Computed values

Within RPBE//rev-vdW-DF2, the reaction 1/2 [RuF5]2(g) + 5/4 [AlH(CH3)2]2(g) → Ru(s) + 5/2 Al(CH3)2F(g) + 5/2 HF(g) (remark: this method missed its lab check, putting depositions too far uphill) is found to have an electronic reaction energy of -6.28 eV, a reaction free energy with each gas at 1 bar (200 °C) of -8.68 eV, a reaction free energy with each gas at 1 bar (300 °C) of -9.19 eV and a reaction free energy with each gas at 1 bar (400 °C) of -9.69 eV.
the reaction Mo((CH3)3CN)2Cl2(g) + 2 HCHO(g) → Mo(s) + 3/2 CH3C(CH2)CH3(g) + 2 HCN(g) + 2 CO(g) + 3 H2(g) + 2 HCl(g) was studied in r2SCAN+rVV10//rev-vdW-DF2 (remark: this method missed its lab check, putting depositions too far uphill), where its electronic reaction energy equals 7.43 eV, its reaction free energy with each gas at 1 bar (200 °C) equals 1.32 eV, its reaction free energy with each gas at 1 bar (300 °C) equals 0.25 eV and its reaction free energy with each gas at 1 bar (400 °C) equals -0.81 eV.